Crystal; Space group; System; Functional; Remark; Result
(100)-oriented Ga2InP3 surface; I-4m2; 3.9 Å thick layer; GGA-PBEsol; -; "average nearest-neighbour interatomic distance 2.322 Å; film thickness t from the outermost nuclear positions 4.365 Å; shortest interatomic distance d_min 2.272 Å"
ordered Al0.75Ga0.25As; Pm-3m; -; PET-OMat-S (machine-learned potential); -; "Voigt–Reuss–Hill shear modulus 36.88 GPa; E_Hill 95.97 GPa; ΔE_mix vs. Fm-3m AlAs and Fm-3m GaAs 3.904 meV atom⁻¹; isotropic Poisson ratio (VRH) 0.301; polycrystalline longitudinal elastic wave velocity vl 5.115 km/s; aggregate shear-wave velocity VS 2.729 km/s"
(100)-oriented NiRuSi4 surface; C2/m; 18.8 Å thick layer; LDA; -; D(E) averaged from about 0.2 eV below to about 0.2 eV above EF 0.343 states/eV per atom
BaBiSr; I4/mmm; -; PET-MAD-S 1.6 (machine-learned potential); -; "Voigt–Reuss–Hill shear modulus 18.58 GPa; E_Hill 44.18 GPa; c11 44.61 GPa; c12 5.08 GPa; c13 13.63 GPa; c33 66.43 GPa"
rutile (titanium dioxide); -; neutral Li_i defect, supercell size: 24 atoms, chemical potential limit: Ti-rich; GGA-PBEsol; -; ΔEf -1.20 eV
lead selenide; Cmcm; two-dimensional structure, 1-layer; rev-vdW-DF2; -; cleaving energy 0.43 J m⁻²
(11-20)-oriented zinc tin antimonide surface; R3m; 8.9 Å thick layer; GGA-PBEsol; doubtful; D(E) averaged from about 0.2 eV below to about 0.2 eV above EF 0.105 states/eV per atom
(11-20)-oriented AlGaIn2N4 surface; P3m1; 5.1 Å thick layer; LDA; doubtful: it includes the strain energy of another functional's geometry; surface energy 1.70 J m⁻²
AlGeKO4; P31c; Ga_Ge defect, sublattice concentration 1/6; GGA-PBEsol; -; energy of substitution 2.32 eV
MnAu2Al; Fm-3m; -; MACE-MPA-0 (machine-learned potential); -; formation energy per atom -0.26 eV atom⁻¹
HgSe3Te2Zn4; R3m; -; GGA-PBEsol; -; average volume per atom 25.7 Å³ per atom
ordered In0.5Ga0.5As; P1; neutral H_i defect, relative to the pure elements, supercell of 24 atoms; GGA-PBE; doubtful; ΔEf 1.26 eV
(010)-oriented BCCuRu surface; Amm2; 5.3 Å thick layer; MACE-MPA-0 (machine-learned potential); -; surface energy 1.40 J m⁻²
(100)-oriented iridium oxide surface; P42/mnm; 4.5 Å thick layer; vdW-DF-cx; doubtful: it includes the strain energy of another functional's geometry; surface energy 2.25 J m⁻²
calcium magnesium silicide; -; (010) surface slab, approx. thickness 9 Å, Pb instead of the outermost Mg; GGA-PBE; -; work function φ 3.51 eV
MnP-type CrP; Pnma; (010) surface, 4.5 Å film; GGA-PBE; doubtful; theoretical bandgap 0.00 eV
face-centered cubic aluminum; -; -; GGA-PBEsol; doubtful; D(E) averaged from about 0.4 eV below to about 0.4 eV above EF 0.426 states/eV per atom
C3GeSi5Sn; Cm; -; MACE-MPA-0 (machine-learned potential); -; bulk modulus B 115 GPa
WMoSe2Te2; P3m1; neutral Te-on-W antisite, 24-atom cell, from the pure elements; LDA; doubtful: it includes the strain energy of another functional's geometry; ΔEf 3.29 eV
SeTeW; R3m; -; LDA; -; formation energy per atom -0.32 eV atom⁻¹
Pt2CdZn; P4/mmm; (110) surface, 6.1 Å film; LDA; -; surface energy 2.04 J m⁻²
AsIn3P2; Pmm2; Sn_P defect (site 3 of 3), sublattice concentration 1/8; revTPSS; doubtful: the moment doesn't fit the electron count, so bands are partly filled on this k-mesh; "net spin magnetization integrated over the cell 0.638 μ_B; maximum atom-resolved spin moment 0.135 μ_B"
IPZn2; R3m; two-dimensional structure, 2-layer; PBE+D3; doubtful; electron affinity 3.43 eV
BiSbSeTe2; -; two-dimensional structure; GGA-PBE; -; "unit-cell edge length a 4.282 Å; lattice constant b 7.431 Å; thickness excluding van der Waals radii 7.208 Å"